Simulation summary

## Ca3Pt2In3 (space group P-62m), (10-10) surface, d_slab = 19.1 Å
HSE06 results
calculated band gap E_g: 0.00 eV

## KLi2SbSe4 (space group I-42m), (100) surface, d_slab = 7.0 Å
HSE06 results
CBM depth below vacuum: 3.61 eV

## Y3Cu2 (space group Cmmm)
PBEsol results
electronic density of states near the Fermi level (within about 0.2 eV): 1.021 states/eV per atom
Hill-averaged shear modulus G_H: 21.32 GPa
Hill-averaged Young's modulus: 57.35 GPa
VRH Poisson's ratio: 0.345
isotropic aggregate V_P: 3.973 km s⁻¹
transverse acoustic velocity v_T in polycrystalline form: 1.934 km s⁻¹

## Zr2S (space group P63/mmc), neutral Kr interstitial defect (Kr(i)), simulation box of 24 atoms
mBEEF results
electronic density of states near the Fermi level (within about 0.4 eV): 0.543 states/eV per atom

## Nb3In (space group P4/mmm)
HSE12s results
remark: doubtful
mean magnitude of the group velocity on the Fermi surface: 3.521 10⁵ m/s

## TaW8Mo3 (space group C2/m), neutral W-on-Mo antisite (next to 1 Mo and 7 W), 36-atom cell
PBEsol results
electronic density of states near the Fermi level (within about 0.4 eV): 0.483 states/eV per atom

## BaSr2Pd (space group Cmcm), (001) surface, d_slab = 20.7 Å
PBEsol results
calculated band gap E_g: 0.00 eV

## inverse spinel NiFe2O4 (space group Imma), Cu-on-Ni substitution (Cu(Ni)), substitution level 1/4
r2SCAN results
remark: doubtful
net spin magnetisation per cell: 44.99 μ_B
largest on-site spin moment: 4.096 μ_B

## VCrIr6 (space group P-6m2), Pd-on-Ir substitution (Pd(Ir)) (site 2 of 2), substitution level 1/18
PBEsol results
substitution energy: 0.68 eV

## Cr3Si-type Nb3Al, Sc-on-Nb substitution (Sc(Nb)), substitution level 1/24
MACE-MPA-0 (machine-learned potential) results
substitution energy: 0.08 eV

## Ba2Au4Sn3Sb (space group C222), Cs-on-Ba substitution (Cs(Ba)), substitution level 1/6
SG4 results
remark: doubtful: it includes the strain energy of another functional's geometry
substitution energy: 2.12 eV

## Pd3PtSi4 (space group Pm)
PBEsol results
electronic density of states near the Fermi level (within about 0.4 eV): 0.268 states/eV per atom
Hill-averaged shear modulus G_H: 72.28 GPa
Hill-averaged Young's modulus: 190.8 GPa
frequency of the highest optical mode at Γ in the computed cell: 391.8 1/cm
formation energy referenced to the Pnma phases of PtSi and PdSi: -5.645 meV atom⁻¹
VRH Poisson's ratio: 0.320

## WMo3Se8 (space group Imm2), neutral W-on-Mo antisite (W(Mo)) (site 1 of 2), 24-atom cell, chemical potentials of the pure elements
r2SCAN results
remark: doubtful: it includes the strain energy of another functional's geometry
formation energy: 0.43 eV

## Ta2NbRh2Co7 (space group P4mm), neutral Nb vacancy, 48-atom cell, from the pure elements
PBEsol results
formation energy: 4.25 eV

## InAl3P2Sb2 (space group R3m), (11-20) surface, d_slab = 8.4 Å
vdW-DF2 results
remark: doubtful: it includes the strain energy of another functional's geometry
surface energy per unit area: 0.51 J/m^2

## In2GaTe2Se (space group C2), Cl-on-Se substitution (Cl(Se)), substitution level 1/5
PBEsol results
substitution energy: -0.28 eV

## Pd2Ag7 (space group P-31m)
PBEsol results
C44: 33.82 GPa
VRH Poisson's ratio: 0.366
isotropic aggregate V_P: 4.129 km s⁻¹
transverse acoustic velocity v_T in polycrystalline form: 1.899 km s⁻¹
Debye temperature derived from elastic moduli: 252.3 K

## CaAl2SiO6 (space group Cc), Sb substituting for Si, 1 in 4
r2SCAN+rVV10 results
net spin magnetisation per cell: 1 μ_B
largest on-site spin moment: 0.227 μ_B

## HfMoSi4 (space group P4/mmm), (110) surface, d_slab = 9.1 Å
r2SCAN results
electronic density of states near the Fermi level (within about 0.2 eV): 0.479 states/eV per atom

## Pb3TeO4I2 (space group Amm2), (010) surface, d_slab = 8.6 Å
PBEsol results
CBM depth below vacuum: 4.83 eV

## Y6CoSn2 (space group P31m)
r2SCAN results
unit-cell edge length a: 8.279 angstrom
c-axis length: 4.125 angstrom

## RhPt2Pd8 (space group C2/m), (001) surface, d_slab = 5.9 Å
PBEsol results
surface energy per unit area: 2.22 J/m^2

## Ni7Al3 (space group C2/m)
r2SCAN results
unit-cell edge length a: 12.78 angstrom
cell parameter along the b axis: 3.641 angstrom
c-axis length: 4.959 angstrom

## Pd5Au2Te (space group I4/mmm), (100) surface, d_slab = 8.1 Å
PBEsol results
electronic density of states near the Fermi level (within about 0.2 eV): 0.628 states/eV per atom